Calculated properties

Q: What does GGA-PBE give for Al2GaNP2 (P3m1, No. 156) (at a pressure of 4.5 GPa)?
A: The lowest ω_opt(Γ) (< 0 if imaginary) is 79.98 1/cm.

Q: What does GGA-PBEsol give for Al2PAs (R3m, No. 160) (ε_biax = +1.2% in the (0001) plane)?
A: The lowest ω_opt(Γ) (< 0 if imaginary) is 86.49 1/cm and the orientationally averaged electronic relative permittivity ε_r,∞ is 8.974.

Q: What does GGA-PBE give for Cu2InGaO4 (P-3m1, No. 164) (ε_biax = +2.4% in the (10-10) plane)?
A: The lowest ω_opt(Γ) (< 0 if imaginary) is 48.82 1/cm.

Task: estimate the PET-OMAD-S (machine-learned potential) result for Zn2STe (P-4m2, No. 115) (ε_biax = -0.75% in the (110) plane).
Answer: lowest ω_opt(Γ) (< 0 if imaginary) 66.94 1/cm

Q: What does PET-OMAD-S (machine-learned potential) give for WMoS6 (P4/mmm)?
A: The lowest ω_opt(Γ) (< 0 if imaginary) is -44.97 1/cm.

Task: estimate the SevenNet-l3i5 (machine-learned potential) result for RuNi2Ge (Fm-3m).
Answer: lowest ω_opt(Γ) (< 0 if imaginary) 107.7 1/cm

Q: What does PET-OMat-S (machine-learned potential) give for PdPt2Te3 (Cmc21)?
A: The lowest ω_opt(Γ) (< 0 if imaginary) is 25.65 1/cm.

Task: estimate the GGA-PBE result for lanthanum lutetium oxide (P3m1, No. 156) (ε_biax = -2.4% in the (0001) plane).
Answer: lowest ω_opt(Γ) (< 0 if imaginary) 94.60 1/cm

Q: What does PET-OMat-S (machine-learned potential) give for ZrTaCo6Al4 (Pmm2, No. 25)?
A: The lowest ω_opt(Γ) (< 0 if imaginary) is 110.9 1/cm.

Q: What does SevenNet-0 (machine-learned potential) give for Ba2InNbO6 (Amm2)?
A: The lowest ω_opt(Γ) (< 0 if imaginary) is 71.95 1/cm.

Task: estimate the PET-OMat-S (machine-learned potential) result for HfAgGe (I4/mmm).
Answer: lowest ω_opt(Γ) (< 0 if imaginary) 68.97 1/cm

Q: What does GGA-PBE give for TiWO5 (I4mm, No. 107)?
A: The lowest ω_opt(Γ) (< 0 if imaginary) is -178.4 1/cm.